Calculated properties

| Compound | Space group | Method | Result |
|---|---|---|---|
| orthorhombic ordered CsPbCl2.5Br0.5 | Amm2 | DFT-PBEsol | hole mass (harmonic mean over directions) 0.248 m_e |
| LuAlTa2O8 | Imm2 | DFT-r2SCAN | hole mass (harmonic mean over directions) 3.086 m_e |
| Be2SnSiP4 | I-4 | optB86b-vdW | hole mass (harmonic mean over directions) 0.266 m_e |
| HgZn4S3Te2 | Imm2 | vdW-DF-C09 | hole mass (harmonic mean over directions) 0.487 m_e |
| KNa2POS3 | Cm | DFT-r2SCAN | hole mass (harmonic mean over directions) 1.279 m_e |
| monoclinic ordered AuAlSe0.5S1.5 | C2 | DFT-r2SCAN | hole mass (harmonic mean over directions) 0.724 m_e |
| RbIn2ClBr2 | I4/mmm | DFT-PBEsol | hole mass (harmonic mean over directions) 0.353 m_e; shear modulus (Hill average) 6.27 GPa; Young's modulus (Hill average) 16.95 GPa; elastic constant C11 28.52 GPa; elastic constant C12 21.94 GPa |
| rhombohedral Ca1 Cl3 Li1 | R3c | DFT-PBEsol | hole mass (harmonic mean over directions) 1.283 m_e; shear modulus (Hill average) 13.05 GPa; Young's modulus (Hill average) 33.88 GPa; elastic constant C11 47.00 GPa; elastic constant C12 23.04 GPa; elastic constant C13 18.50 GPa |